Crystal  Space group  Functional  Computed band gap [eV]
O4 Si1 Sn1  C2  HSE06  4.85